DFT results

We ran DFT (PBEsol) on a (010)-oriented TiZrPb2O6 surface [Amm2, orthorhombic] (8.0 Å thick film) and found that its γ_surf is 0.76 J/m².
We ran DFT-LDA on a (100)-oriented Mo5W surface [P2/m, monoclinic] (10.8 Å thick film) (remark: doubtful: it includes the strain energy of another functional's geometry) and found that its γ_surf is 3.59 J/m².
When the (11-20) surface of Hf4C3N [R-3m] (6.5 Å film) is calculated with DFT (PBEsol), the γ_surf is 3.67 J/m².
In experiments on Ag (Fm-3m), the mean surface energy is 1.14 J/m² (crystal-vapour). We ran DFT (PBE) on a (001)-oriented fcc Ag surface (12.4 Å thick film) and found that its γ_surf is 0.78 J/m².
When a (100)-oriented BiLaOSe2 surface [P4/nmm, tetragonal] (6.2 Å thick film) is calculated with PBE+D3 (remark: doubtful: it includes the strain energy of another functional's geometry), the γ_surf is 0.82 J/m².
We ran PET-OMAD-S (machine-learned potential) on a (11-20)-oriented HfSi surface [P6_3/mmc, hexagonal] (7.5 Å thick film) and found that its γ_surf is 1.76 J/m².
When a (11-20)-oriented AlCo surface [R-3m, rhombohedral] (4.1 Å thick film) is calculated with DFT (PBEsol) (remark: doubtful: it includes the strain energy of another functional's geometry), the γ_surf is 2.17 J/m².
When a (100)-oriented Ti2Zr3N5 surface [C2/m, monoclinic] (14.2 Å thick film) is calculated with DFT (PBE), the γ_surf is 1.69 J/m².